Computed values

Formula, Space group, System, Functional, Remark, Result
Si2Cl6* → SiCl2SiCl3* + Cl* step on NiSi(111) with Ni/Si termination and a dmap precoverage of 1.9 nm⁻², -, "1.54 nm² cell, dmap: 1-dimethylamino-2-propoxide", harmonic transition-state theory on optB88-vdW//rev-vdW-DF2, "the same calculation in rev-vdW-DF2 missed its lab check on clean surfaces' barriers; the layer has a lower arrangement that the search missed; the saddle is mainly another motion than the bond's breaking; may be too fast, as any rise to the separated fragments isn't counted", "log10 k_f(200 °C) in s⁻¹ 8.4; log10 k_f(300 °C) in s⁻¹ 9.0; log10 k_f(400 °C) in s⁻¹ 9.5; log10 of the reactive sticking coefficient at 300 °C, neglecting site blocking by the layer -1.5"
"I-adsorbed Si(100) (θ = 10.2 I/nm², clean starting surface: p(2×2), buckled dimers)", -, "reaction I(g) → I(surface), 1.18 nm² cell", r2SCAN+rVV10, "this method missed its lab check on metals; a rebuilt layer, which a real surface needn't reach", mean energy change of the reaction on going from zero to this coverage -2.36 eV
diffusion of the pair of substitutional C and a vacancy on N sites along the (10-12) twin boundary in WC-type TaN, -, -, DFT-PBEsol, not checked against measurements, "ΔE_m ([1-210]) 3.47 eV; ΔE_m ([10-1-1]) 4.20 eV; migration barrier along the easiest direction, referenced to bulk -0.61 eV; migration barrier in the easiest direction minus the bulk's, plus the segregation energy -2.18 eV"
α-cristobalite SiO2(101) with 4.9 single Si-OH groups per nm², -, "reaction O-Zr(NMe2)3* + O3 → O-Zr(NMe2)2(NMeCH2-OOOH)* (oxidant's insertion; following O-H* + Zr(NMe2)4 → O-Zr(NMe2)3* + HNMe2; the grafted Zr is bonded to one O and one OH of the surface), 1.63 nm² cell", transition-state theory on r2SCAN+rVV10, not checked against measurements; a higher saddle may lie on the way; a lower path may exist; a spin crossing wasn't calculated; an electron probably moves on adsorption; its electronic state is in doubt; one determinant describes ozone poorly; other bonds change too; the starting surface has a lower form; the surface has already gained unpaired spins, "log10 k (s⁻¹) for barrier crossing from the adsorbed state, 100 °C -1.7; log10 k (s⁻¹) for barrier crossing from the adsorbed state, 200 °C 1.5; log10 k (s⁻¹) for barrier crossing from the adsorbed state, 300 °C 3.5; log10 k (s⁻¹) for barrier crossing from the adsorbed state, 400 °C 5.0"
Cl2 adsorbed on bare monoclinic HfO2(001), -, "coverage 0.95 per nm², intact", RPBE-D3//r2SCAN+rVV10, "not checked against measurements; partly dissociated, with a bond stretched by over 18%; the surface is metastable, as it has a lower form; at best metastable, as a reacted form is lower in r2SCAN+rVV10; a bond of the surface opens", adsorption energy (negative if bound) -0.57 eV
Sb substituting for one Ti atom 2.8 Å beneath the Si/Ti-terminated (131) surface of C54 TiSi2, -, "axes a < b < c, Sb relaxes off the site", BEEF-vdW on rescaled rev-vdW-DF2 geometries, the same calculation in rev-vdW-DF2 missed its lab check on pure metals; a host atom moved far off its site, formation energy of substitutional Sb at the Ti site relative to SbH3(g) − 3/2 H2(g) and Ti(s) 3.37 eV; segregation energy ΔE_seg referenced to a like site 4.6 Å beneath the surface (negative values favour this site) 0.00 eV
amorphous GeSe2, -, "reaction Ge-Se + NH3 → Ge-NH2 + H-Se of one molecule with one Ge-Se bond, at the bond with the lowest transition state found", PBE0-D3(BJ) on r2SCAN+rVV10 geometries, "barely checked against measurements; a learned potential made the glass; probably about 0.2 eV too low, to judge by coupled cluster on molecules; a higher saddle may lie on the way", transition-state energy above the molecule's lowest state beside the bond 0.77 eV
TaB2, P6/mmm, interstitial Ru, optB86b-vdW on r2SCAN geometries, not checked against measurements; it pushes an atom of B off its site, "dissolution energy of Ru, referenced to bulk Ru 6.21 eV"
PtAl2, Fm-3m, "fluorite-type structure, in uniaxial strain normal to (100), lateral lattice held", DFT-r2SCAN, past the first instability in r2SCAN, volumetric strain at a tensile strain of 45% 45.0 %; volumetric strain at a tensile strain of 48% 48.0 %; volumetric strain at a tensile strain of 51% 51.0 %; volumetric strain at a tensile strain of 54% 54.0 %; volumetric strain at a tensile strain of 57% 57.0 %
the reaction 31 NiCp(NO)(g) + 31 SiHCl3(g) + 105 H2(g) → Ni31Si12(s) + 31 CpH(g) + 19 SiCl2(g) + 55 HCl(g) + 31 NH3(g) + 31 H2O(g), -, -, rev-vdW-DF2, "this method missed its lab check, putting depositions too far uphill", "electronic contribution to the reaction energy -50.86 eV; Δ_rG at 200 °C, p_i = 1 bar for every gas -47.55 eV; Δ_rG at 300 °C, p_i = 1 bar for every gas -49.89 eV; Δ_rG at 400 °C, p_i = 1 bar for every gas -51.92 eV"
"*CH3CH2I → *CH2CH2I + *H on CO*-precovered Rh(111), 9.9 CO* nm⁻²", -, 1.01 nm² cell, harmonic transition-state theory on RPBE//rev-vdW-DF2, -, "lg(k_rev/s⁻¹) at 300 °C, site-normalised, unit coverages 9.4; log10 of the reactive sticking coefficient at 300 °C, neglecting site blocking by the layer -28.6"
Ru2Al3, I4/mmm, "Ge diffusing by the vacancy mechanism, on Al's site, paired with a vacancy of Al", DFT-r2SCAN, this method missed its lab check; an upper bound, activation energy of diffusion at a fixed vacancy concentration 0.85 eV